| Formula | Space group | Case | Functional | Remark | Result |
|---|---|---|---|---|---|
| slab model of the tetragonal Hf0.5Zr0.5O2 (001) surface (P42/nmc, free-standing, 4 cation layers) | - | indexed on a 3.6 × 3.6 × 5.2 Å cell, Hf and Zr in alternate planes, with 2 H2O taken up on each face per 26 Å² cell | r²SCAN on r²SCAN+rVV10 geometries | not checked against measurements | total energy of the corresponding bulk phase relative to the bulk m-phase (P21/c) 113.7 meV per cation |
| nitrided SiO2 on the (0001) and (000-1) faces of 4H-SiC | - | O vacancy (charge +2; 0.9 Å into the amorphous SiO2 from the interface at the Si face (0001) of 4H-SiC; nearest its centre are Si at 2.0 Å, Si at 2.3 Å and O at 2.6 Å) in a stack | PBEsol on HSE06 geometries | atoms' shifts narrowly missed their lab check; one small model of the interface | defect-induced Si 2p core-level binding-energy shift without final-state effects, for an individual atom 2.0 Å from the defect centre 1.60 eV; defect-induced Si 2p core-level binding-energy shift without final-state effects, for an individual atom 2.3 Å from the defect centre 2.23 eV; defect-induced O 1s core-level binding-energy shift without final-state effects, for an individual atom 2.6 Å from the defect centre 2.15 eV; defect-induced O 1s core-level binding-energy shift without final-state effects, for an individual atom 2.7 Å from the defect centre 2.00 eV; defect-induced initial-state C 1s binding-energy shift averaged over 2 atoms 2.8 Å from the defect center 1.55 eV; defect-induced N 1s core-level binding-energy shift without final-state effects, for an individual atom 2.8 Å from the defect centre 2.05 eV |
| cyclo[C(CHCH3)CHCHCHCH]* + * → cyclo[C(CHCH2)CHCHCHCH]* + H* on CoAl(110) (Al/Co-terminated) | - | - | RPBE//rev-vdW-DF2 | - | forward activation barrier from the adsorbed reactant 0.55 eV; ETS − E(gas-phase reactant) -0.24 eV |
| bare Rh(111) | - | Al atom (in AlCl2; bonded to 2 Cl, and to 3 Rh of the surface) of reacted AlCl3 (split into AlCl2 (on Rh) and Cl (on Rh)), coverage 1.01 per nm² | r²SCAN ΔSCF on r²SCAN+rVV10 geometries | not checked against measurements; other products may be lower | ΔBE(Al 2p3/2) vs. Al bonded to 3 Cl in gas-phase AlCl3, after adding the work function Φ of the adsorbate-free surface -4.28 eV; initial-state component of the Al 2p3/2 XPS chemical shift with respect to Al coordinated by 3 Cl in gaseous AlCl3, after addition of the adsorbate-free substrate's work function -1.17 eV; relaxation contribution to the Al 2p3/2 chemical shift relative to Al bonded to 3 Cl in the free AlCl3 molecule, after addition of the adsorbate-free substrate's work function -3.11 eV |
| a-InGaZnO4 with OH coverage of 6.9 nm⁻² | - | surface Zn atom (bonded to 3 O, and to N of the adsorbate; 1.0 Å below the adsorbate-free surface's top heavy atom) beside intact adsorbed SiMe2(NMe2)2, coverage 0.86 per nm² | r²SCAN ΔSCF on r²SCAN+rVV10 geometries | its lab check passed, but had no case like this; one small patch, and a learned potential made the glass; the surface is metastable, as it has a lower form; a bond of the surface opens | Zn 2p3/2 binding energy shift relative to the substrate peak -0.03 eV; initial-state term of ΔEB(Zn 2p3/2) relative to the substrate line -0.13 eV; screening component of the substrate-referenced zinc 2p3/2 binding-energy shift 0.10 eV |
| Si-N bond breaking by H2O (aqueous, Si3N4 cluster model SiH(OH)2-NHSiH3) | - | 3 further explicit waters, in pure water, an alternative to the lowest path found, associative path | r²SCAN-D4/SMD//B3LYP-D4 | this method missed its lab check; ωB97M-V's Si-N barriers are far below those from measured etch rates | Gibbs energy of activation at 25 °C taken as the largest increase from the reactants or any preceding minimum 70.5 kJ/mol |
| amorphous Si2N2O (1.7 NH2/nm², 3.4 OH/nm², 3.4 NH/nm²) | - | reaction aniline → NHPh* + H* (by N-H scission, opening one of the surface's Si-N bonds), 1.18 nm² cell | optB88-vdW//r²SCAN+rVV10 | not checked against measurements; its edge-sharing tetrahedra may be unusually reactive; one patch of a glass that a learned potential made; the slab has a lower form | energy of the adsorbed products relative to the separated reactants -0.86 eV |
| α-cristobalite SiO2(101) with 4.9 single silanols per nm² | - | etch step (*CH2)2(*O)SiF + CH3F(g) → (*CH2)(*O)SiF2 + *CH2(CH3) (CH3F breaking the Si-C back bond; CH2 in place of two of the site's O neighbours), 1.63 nm² cell | r²SCAN+rVV10 | - | qTS(Si) of the reacting atom (Bader) 3.21 e; qTS(F) of the reacting atom (Bader) -0.81 e |
| ZrF4 (bulk) | C2/c | etch reaction ZrF4(s) + NH3(g) → ZrF4(NH3)(g) | HSE06-D3(BJ)//r²SCAN+rVV10 | only r2SCAN+rVV10 has a lab check's verdict | overall reaction energy per atom removed 1.29 eV |
| slab model of the tetragonal ZrO2 (110) surface (P42/nmc, free-standing, 6 cation layers) | - | indexed on a 3.6 × 3.6 × 5.2 Å cell, with 1 × (3 O replaced by 2 N) on each face per 26 Å² cell | HSE06 on r²SCAN+rVV10 geometries | not checked against measurements | total energy of the corresponding bulk phase relative to the bulk m-phase (P21/c) 95.3 meV per cation |
| the gas-phase reaction CHCCHCCF2 → CHCCHCCF + F | - | - | a collision-limit estimate on PBE0-D3(BJ) with Lindemann falloff | not checked against measurements | log10 of the upper limit to the rate constant in s⁻¹ at 300 °C in 100 Pa of N2 -22.7 |
| single Ir atom on freestanding 1T-PtS2 monolayer with two S vacancies at nearest sites on opposite faces | - | - | HSE06+rVV10 on r²SCAN+rVV10 geometries | the same calculation in r2SCAN+rVV10 missed its lab check; the empty opening is metastable; a lower state that displaces an atom of the sheet isn't counted | E_bind at the most favourable binding site, free-atom reference, positive when bound 5.53 eV; most favorable site energy, adatom on the perfect sheet as reference -2.42 eV |
| RuTi | #221 | vacancy-mediated Mo diffusion, on Ru's site, paired with a vacancy of Ru, rich limits set by the pure elements or spontaneous vacancies, ignoring other compounds | r²SCAN | this method missed its lab check; an upper bound; diffusion in real samples may be far faster | Ru-rich activation energy for diffusion via equilibrium vacancies 7.19 eV; Ti-rich activation energy for diffusion via equilibrium vacancies 5.49 eV |
| 2L WSe2 (3R, AbA/BcB) | - | at +2% biaxial strain, sites lettered from the bottom, anions in capitals | rev-vdW-DF2 | not checked against measurements | electrostatic potential jump from the vacuum below to the vacuum above -61.1 mV; in-plane rigid-layer mode frequency 15.3 cm^-1; wavenumber of the rigid-layer breathing mode 25.8 cm^-1; valence band splitting at the K point (top two bands) 70 meV; V_top − V_bottom (mean electrostatic potential at each layer's atoms) -59.8 mV |
| gas-phase dissociative electron attachment e⁻ + InMe2I → InMeI + CH3⁻ | - | - | r²SCAN-D4//ωB97X-D3(BJ) | not checked against measurements | 0 K thermochemical threshold energy 2.46 eV |
| the gas-phase dissociative electron attachment e⁻ + AcOtBu → CH3C(O)OC(CH3)2⁻ + CH3 | - | parent molecule: tert-butyl acetate | PBE0-D3(BJ)//ωB97X-D3(BJ) | not checked against measurements | 0 K thermochemical threshold energy 3.18 eV |